First-principles data

a regular Hf-O bond near the interface of HfO2 on GaAs(110), 1.8 Å into the amorphous HfO2 from interface 1, the upper (110) face of GaAs against HfO2, total charge 0, reaction: Hf-O + H2 → Hf-H + H-O by RPBE (remark: one path at one site in one model; not checked against measurements) => E_TS relative to neutral site + H2(g) 1.94 eV
near-interfacial V_O in an amorphous ZrO2/Al2O3 bilayer, both layers amorphous, 0.6 Å into the amorphous ZrO2 from interface 1, total charge 0, reaction: the O vacancy + H2 → 2 H on its cations by DFT-HSE06 (remark: one path at one site in one model; the H2 is bound to the site; an end point may not be fully relaxed; more than one step, with one saddle converged; not checked against measurements) => E_TS relative to neutral site + H2(g) 0.58 eV
model 2 of the a-HfO2/a-SiO2 interface with a nearby oxygen vacancy, 0.3 Å into the amorphous HfO2 from interface 1, total charge 0, reaction: the O vacancy + H2 → 2 H on its cations by HISS (remark: one path at one site in one model; the H2 is bound to the site; may include a change elsewhere in the stack; not checked against measurements) => E_TS relative to neutral site + H2(g) 0.98 eV, relative energy of the final state (zero: separated neutral site and H2 gas molecule) -0.58 eV
near-interfacial V_O in an amorphous Hf0.5Zr0.5O2/SiO2 bilayer, both layers amorphous, 0.3 Å into the amorphous Hf0.5Zr0.5O2 from interface 1, total charge 0, reaction: the O vacancy + H2 → 2 H on its cations by DFT-HSE06 (remark: one path at one site in one model; the H2 is bound to the site; not checked against measurements) => E_TS relative to neutral site + H2(g) 0.68 eV, relative energy of the final state (zero: separated neutral site and H2 gas molecule) -0.60 eV
regular Si-N bond adjacent to the Si2N2O/Si(001) interface, 2.2 Å into the amorphous Si2N2O from interface 1, total charge 0, reaction: Si-N + H2 → Si-H + H-N by RPBE (remark: one path at one site in one model; the top is that of the reactants' approach, before the bond breaks; not checked against measurements) => E_TS relative to neutral site + H2(g) 1.95 eV
O-vacancy defect near the interface between HfO2 and Si(001), 6.5 Å into the amorphous HfO2 from interface 1, the upper (001) face of Si against HfO2, total charge 0, reaction: the O vacancy + H2 → 2 H on its cations by DFT-HSE06 (remark: one path at one site in one model; the H2 is bound to the site; a doubtful saddle; no saddle lies above both ends; not checked against measurements) => E_TS relative to neutral site + H2(g) 0.77 eV